DFT results

With DFT-PBEsol, we obtain for the point defect B_C in magnesium cyanamide (MgCN2) (I-42d) (1/8 substitution) a total spin moment per cell of 1 Bohr magnetons and a maximum spin magnetic moment on a single atom of 0.214 Bohr magnetons.
With TASK, we obtain for the point defect Nb_Hf in a sheet of HfSHBr (1/9 substitution) a total spin moment per cell of 1 Bohr magnetons and a maximum spin magnetic moment on a single atom of 0.799 Bohr magnetons.
Calculations on the point defect Vac_P (q = 0) (site 1 of 2) in Ga3P2As (P63mc) (simulation box of 36 atoms) with mBEEF (remark: doubtful) yield a total spin moment per cell of 1 Bohr magnetons.
Calculations on Ru substituting for Ta in ZnTa2O6 (P42/mnm) (1 in 8) with PBEsol+SOC yield a total spin moment per cell of 2.992 Bohr magnetons, a maximum spin magnetic moment on a single atom of 1.852 Bohr magnetons and a maximum on-site orbital magnetic moment (absolute value) of 0.030 Bohr magnetons.
Calculations on a neutral H vacancy in Cs3H2F (P-3m1) (24-atom cell) with DFT-r2SCAN yield a total spin moment per cell of 1 Bohr magnetons and a maximum spin magnetic moment on a single atom of 0.024 Bohr magnetons.
Calculations on Mo substituting for As in Co2AsO4Cl (P21/m) (1 in 4) with LDA+U yield a total spin moment per cell of 23 Bohr magnetons and a maximum spin magnetic moment on a single atom of 2.695 Bohr magnetons.
Calculations on the point defect Vac_Sc (q = 0) (site 2 of 3) in Sc5GaN6 (Pmmm) (simulation box of 48 atoms) with r2SCAN-L (remark: doubtful: the moment doesn't fit the electron count, so bands are partly filled on this k-mesh) yield a total spin moment per cell of 1.139 Bohr magnetons and a maximum spin magnetic moment on a single atom of 0.152 Bohr magnetons.
With DFT-r2SCAN, we obtain for the point defect Na_Ca (site 3 of 3) in breyite (calcium metasilicate) (P-1) (1/6 substitution) a total spin moment per cell of 1 Bohr magnetons and a maximum spin magnetic moment on a single atom of 0.405 Bohr magnetons.